{"compound": "Cu2GeSiAs4", "space_group": "I-4, tetragonal", "method": "DFT (r2SCAN)", "mean net atomic charge of Cu from Bader analysis [e]": 0.23, "mean net atomic charge of Ge from Bader analysis [e]": 0.46, "mean net atomic charge of Si from Bader analysis [e]": 1.12, "mean net atomic charge of As from Bader analysis [e]": -0.51}
{"compound": "Mn3Sn2Se2", "space_group": "R-3m, rhombohedral", "method": "DFT (r2SCAN)", "mean net atomic charge of Mn from Bader analysis [e]": 0.64, "mean net atomic charge of Sn from Bader analysis [e]": -0.07, "mean net atomic charge of Se from Bader analysis [e]": -0.89}
{"compound": "Sc5AuGa4", "space_group": "P4/mmm, tetragonal", "method": "DFT (r2SCAN)", "mean net atomic charge of Sc from Bader analysis [e]": 1.44, "mean net atomic charge of Au from Bader analysis [e]": -1.72, "mean net atomic charge of Ga from Bader analysis [e]": -1.37}
{"compound": "YSbI6", "space_group": "C2, monoclinic", "method": "r²SCAN+rVV10", "mean net atomic charge of Y from Bader analysis [e]": 1.97, "mean net atomic charge of Sb from Bader analysis [e]": 1.06, "mean net atomic charge of I from Bader analysis [e]": -0.50}